r2SCAN run on Y2Ni2Cu (space group C2/c) finished: average volume of yttrium atoms by Bader partitioning = 16.0 Å^3, average volume of nickel atoms by Bader partitioning = 18.9 Å^3, average volume of copper atoms by Bader partitioning = 19.1 Å^3
r2SCAN run on YHfNi₂As₂ (space group P6₃/mmc) finished: average volume of yttrium atoms by Bader partitioning = 15.2 Å^3, average volume of hafnium atoms by Bader partitioning = 13.1 Å^3, average volume of nickel atoms by Bader partitioning = 14.3 Å^3, average volume of arsenic atoms by Bader partitioning = 22.1 Å^3
r2SCAN run on K2IrTe3O12 (space group C2/m) finished: average volume of potassium atoms by Bader partitioning = 22.4 Å^3, average volume of iridium atoms by Bader partitioning = 12.2 Å^3, average volume of tellurium atoms by Bader partitioning = 8.6 Å^3, average volume of oxygen atoms by Bader partitioning = 14.4 Å^3
r2SCAN+rVV10 run on Ba₂Sb₄SiS₁₀ (space group P4₂/mbc) finished: average volume of barium atoms by Bader partitioning = 26.3 Å^3, average volume of antimony atoms by Bader partitioning = 22.3 Å^3, average volume of silicon atoms by Bader partitioning = 5.5 Å^3, average volume of sulfur atoms by Bader partitioning = 28.8 Å^3
r2SCAN run on Y6Al2Bi (space group Immm) finished: average volume of yttrium atoms by Bader partitioning = 23.6 Å^3, average volume of aluminum atoms by Bader partitioning = 35.1 Å^3, average volume of bismuth atoms by Bader partitioning = 46.8 Å^3
r2SCAN run on BaSc2(P2O7)2 (space group P-1) finished: average volume of barium atoms by Bader partitioning = 26.3 Å^3, average volume of scandium atoms by Bader partitioning = 8.3 Å^3, average volume of phosphorus atoms by Bader partitioning = 2.8 Å^3, average volume of oxygen atoms by Bader partitioning = 16.3 Å^3
r2SCAN run on olivine Fe₂SiS₄ finished: average volume of iron atoms by Bader partitioning = 11.1 Å^3, average volume of silicon atoms by Bader partitioning = 5.9 Å^3, average volume of sulfur atoms by Bader partitioning = 24.8 Å^3
r2SCAN run on YCoAl₄ (space group Pmma) finished: average volume of yttrium atoms by Bader partitioning = 16.2 Å^3, average volume of cobalt atoms by Bader partitioning = 31.1 Å^3, average volume of aluminum atoms by Bader partitioning = 13.4 Å^3